First-principles data

crystal, space group, theory, ΔE (vs. R3m phase) [meV/atom]
4H-SiC, P6_3mc, PET-OMat-S (machine-learned potential), 1.27